{"compound": "a single W adatom on Ru(0001) with In in a quarter of its top layer", "method": "transition-state theory on PBEsol", "remark": "not checked against measurements; the added element's arrangement is assumed", "single-path hopping rate in the most favourable direction at 25 °C [s⁻¹]": 7.8e-28, "single-path hopping rate in the most favourable direction at 100 °C [s⁻¹]": 7.1e-20, "single-path hopping rate in the most favourable direction at 250 °C [s⁻¹]": 8.3e-11, "single-path hopping rate in the most favourable direction at 400 °C [s⁻¹]": 8.9e-06}
{"compound": "single Ru adatom on Ga-substituted Cu(111) (Ga in 1/4 of the top layer)", "method": "transition-state theory on r²SCAN+rVV10", "remark": "not checked against measurements; the added element's arrangement is assumed", "single-path hopping rate in the most favourable direction at 25 °C [s⁻¹]": 2.1e+10, "single-path hopping rate in the most favourable direction at 100 °C [s⁻¹]": 5.3e+10}
{"compound": "single Cu adatom on Mg-substituted Mo(110) (Mg in 1/4 of the top layer)", "method": "transition-state theory on r²SCAN+rVV10", "remark": "not checked against measurements; the added element's arrangement is assumed", "single-path hopping rate in the most favourable direction at 25 °C [s⁻¹]": 3.2, "single-path hopping rate in the most favourable direction at 100 °C [s⁻¹]": 890, "single-path hopping rate in the most favourable direction at 250 °C [s⁻¹]": 540000, "single-path hopping rate in the most favourable direction at 400 °C [s⁻¹]": 1.9e+07}
{"compound": "single Ru adatom on a single pseudomorphic layer of Pd on W(110)", "method": "transition-state theory on PBEsol with r²SCAN+rVV10's prefactor", "remark": "not checked against measurements; the added element's arrangement is assumed", "single-path hopping rate in the most favourable direction at 25 °C [s⁻¹]": 3500, "single-path hopping rate in the most favourable direction at 100 °C [s⁻¹]": 210000, "single-path hopping rate in the most favourable direction at 250 °C [s⁻¹]": 2.2e+07, "single-path hopping rate in the most favourable direction at 400 °C [s⁻¹]": 2.9e+08}
{"compound": "individual Mo atom on the (100) surface of Fe", "method": "transition-state theory on r²SCAN+rVV10 with RPBE's prefactor", "remark": "this method missed its lab check on barriers", "single-path hopping rate in the most favourable direction at 25 °C [s⁻¹]": 200000, "single-path hopping rate in the most favourable direction at 100 °C [s⁻¹]": 4.7e+06, "single-path hopping rate in the most favourable direction at 250 °C [s⁻¹]": 1.7e+08, "single-path hopping rate in the most favourable direction at 400 °C [s⁻¹]": 1.3e+09}
{"compound": "a single Cu adatom on Co(0001) with Cr in a quarter of its top layer", "method": "transition-state theory on RPBE", "remark": "not checked against measurements; the added element's arrangement is assumed", "single-path hopping rate in the most favourable direction at 25 °C [s⁻¹]": 1.4e+07, "single-path hopping rate in the most favourable direction at 100 °C [s⁻¹]": 1.6e+08, "single-path hopping rate in the most favourable direction at 250 °C [s⁻¹]": 2.3e+09, "single-path hopping rate in the most favourable direction at 400 °C [s⁻¹]": 1e+10}
{"compound": "a single Mo adatom on Ir(111) under 3% of biaxial tension", "method": "transition-state theory on r²SCAN+rVV10", "remark": "not checked against measurements; the program warned about an electronic state", "single-path hopping rate in the most favourable direction at 25 °C [s⁻¹]": 79, "single-path hopping rate in the most favourable direction at 100 °C [s⁻¹]": 11000, "single-path hopping rate in the most favourable direction at 250 °C [s⁻¹]": 3e+06, "single-path hopping rate in the most favourable direction at 400 °C [s⁻¹]": 6.9e+07}
{"compound": "individual N atom on the (110) surface of Ta", "method": "transition-state theory on r²SCAN+rVV10", "remark": "this method missed its lab check on barriers", "single-path hopping rate in the most favourable direction at 25 °C [s⁻¹]": 4e-14, "single-path hopping rate in the most favourable direction at 100 °C [s⁻¹]": 7.5e-09, "single-path hopping rate in the most favourable direction at 250 °C [s⁻¹]": 0.0078, "single-path hopping rate in the most favourable direction at 400 °C [s⁻¹]": 17}